[r²SCAN+rVV10] free-standing (100) film of 4 cation layers cut from body-centred tetragonal (P42/mnm) ZnO, indices in the a, b, c = 5.5, 5.5, 3.3 Å setting, adsorbate-free (remark: not checked against measurements): γ_surf (mean of both faces) = 0.92 J/m2, formation energy E_f with respect to bulk wurtzite (P63mc) = 333.2 meV per cation, energy of the crystal that it was cut from relative to the bulk wurtzite (P63mc) phase = 76.7 meV per cation, magnitude of the vacuum-level step across the film = 0.01 eV
[rev-vdW-DF2] iridium silicide IrSi (Pnma, No. 62), (101) slab, outer planes as cut: Si/Si/Si/Si at depths of 0.0/0.5/1.5/2.1 Å, axes: 5.6 × 3.3 × 6.3 Å (remark: not checked against measurements; the surface reconstructs far from this termination): γ_surf (at mid-range chemical potentials) = 3.00 J/m2, γ_surf (Si-poor limit) = 3.44 J/m2, γ_surf (Si-rich limit) = 2.56 J/m2
[LDA on r²SCAN+rVV10 geometries] freestanding (100)-oriented film of rocksalt MgO (Fm-3m, 8 cation layers thick), εxx = εyy = -2%, clean slab (remark: not checked against measurements): γ_surf (mean of both faces, relative to the equally strained crystal) = 1.10 J/m2, energy relative to the bulk rock salt (Fm-3m) phase without strain = 151.7 meV per cation, energy of the equally strained crystal that it was cut from relative to the bulk rock salt (Fm-3m) phase without strain = 7.2 meV per cation, magnitude of the vacuum-level step across the film = 0.00 eV
[rev-vdW-DF2] Al-Ta compound Al3Ta (I4/mmm, No. 139), (110) slab, outer planes as cut: Al2/AlTa/Al2/AlTa at depths of 0.0/1.4/2.7/4.1 Å, axes: 3.8 × 3.8 × 8.6 Å (remark: not checked against measurements): γ_surf (at mid-range chemical potentials) = 1.38 J/m2, γ_surf (Al-poor limit) = 1.51 J/m2, γ_surf (Al-rich limit) = 1.25 J/m2
[r²SCAN on r²SCAN+rVV10 geometries] a free-standing (100) film of 6 cation layers cut from polar orthorhombic (Pca21) ZrO2, polar axis c, with 1 × (O replaced by 2 Cl) on each face per 26 Å² cell (remark: not checked against measurements): γ_surf (mean of both faces, relative to the crystal and free HCl and H2O at 0 K) = 0.97 J/m2, energy above the monoclinic bulk (space group P21/c), with HCl and H2O referenced to the free molecules at 0 K = 309.9 meV per cation, E_rel of the parent crystal (reference: bulk monoclinic P21/c) = 50.0 meV per cation, substitution energy per O replaced with 2 Cl, relative to the clean slab, with HCl as reactant and H2O as by-product (negative if exothermic) = -0.858 eV, magnitude of the vacuum-level step across the film = 0.00 eV
[r²SCAN+rVV10] slab model of the monoclinic HfO2 (101) surface (P21/c, free-standing, 8 cation layers), adsorbate-free (remark: not checked against measurements): γ_surf (mean of both faces) = 2.12 J/m2, relative energy with the bulk monoclinic (P21/c) phase set to zero = 676.3 meV per cation, magnitude of the vacuum-level step across the film = 0.01 eV
[HSE06 on r²SCAN+rVV10 geometries] unsupported 4-cation-layer (001) slab cleaved from ferroelectric o-Hf0.5Zr0.5O2 (Pca21), [001] polar axis, Hf and Zr on alternating atomic planes, adsorption of 2 H2O per face plus transfer of 1 H⁺ from the positive to the negative face in each 26 Å² cell (remark: not checked against measurements): γ_surf (mean of both faces, relative to the crystal and free H2O at 0 K) = -0.11 J/m2, E_rel w.r.t. monoclinic P21/c bulk and H2O(g) at 0 K = 22.1 meV per cation, E_rel of the parent crystal (reference: bulk monoclinic P21/c) = 67.1 meV per cation
[RPBE on rescaled PBEsol geometries] TiN (Fm-3m), (331) surface, unreconstructed, vicinal to N-ended (111), lowest-energy edge termination in PBEsol at midway chemical potentials, whose least coordinated atom is N with 3 neighbours, with 0.67 fewer N atoms per period than the crystal and its terraces would have (remark: not checked against measurements): γ_surf (chemical potentials midway between the pure elements' limits) = 2.46 J/m2